Computed values

Compound; Space group; Theory; Density of states within about 0.2 eV of the Fermi energy [states/eV per atom]; Spin polarisation near the Fermi level [%]; VRH shear modulus G [GPa]; Aggregate Young's modulus Y (VRH) [GPa]; C11 [GPa]; C12 [GPa]
Fe2Ni2In; R-3m; GGA-PBEsol; 1.069; -60.20; 39.18; 109.1; 288.6; 133.7